When monoclinic P21/c Hf0.5Zr0.5O2 doped with 6.25% Ce on the cation sites (εxx = εyy = +3% referred to the polar phase's (001) plane, this phase's own lowest-energy orientation, one SQS realization, Hf15Zr15Ce2O64) is calculated with r2SCAN+rVV10 (remark: not checked against measurements), the mean static relative permittivity at constant strain is 19.8, the strain-clamped static permittivity along the film normal, with both the long axis and the twofold axis in the plane of the film is 21.8, the ⟨ε∞⟩ is 4.83, the smallest principal component of the clamped static dielectric tensor is 16.9, the intermediate principal low-frequency dielectric constant at constant strain, ionic plus electronic is 20.6 and the largest principal low-frequency dielectric constant, clamped (fixed strain) is 21.9.
When S on C's site in C (Fd-3m) (charge +2, no free-carrier scattering, 1e20 defects/cm³) is calculated with HSE06 (partly with r2SCAN force constants) + T-matrix and Boltzmann transport (remark: the same calculation in r2SCAN missed its lab check on dopants that give free carriers; from a small supercell, whose images affect the defect strongly), the phonon thermal conductivity at 300 K with the defect's mass mismatch but unchanged force constants is 1070 W m-1 K-1 and the LTC at 300 K with the defect modelled solely by changes in interatomic force constants is 1820 W m-1 K-1.
We ran PBE0-D3(BJ) on the gas-phase reaction ZrI4 + HF → ZrFI3 + HI and found that its absolute value of the TS imaginary frequency is 635 cm^-1, its F-H distance of the breaking bond at the TS is 1.258 Å, its Zr-I distance of the breaking bond at the TS is 3.102 Å, its dTS(I-H), forming bond is 1.804 Å and its dTS(Zr-F), forming bond is 2.059 Å.
We ran r2SCAN + T-matrix and Boltzmann transport on Li on Hf's site in monoclinic HfO2 (P21/c) (charge -3, no free-carrier scattering, 1e20 defects/cm³, averaged over directions) (remark: this method missed its lab check on dopants that give free carriers; the host's anharmonic force constants fit less well than usual; rough, as an atom is too loosely held to be harmonic) and found that its phonon thermal conductivity at 300 K with the defect's mass mismatch but unchanged force constants is 12.1 W m-1 K-1.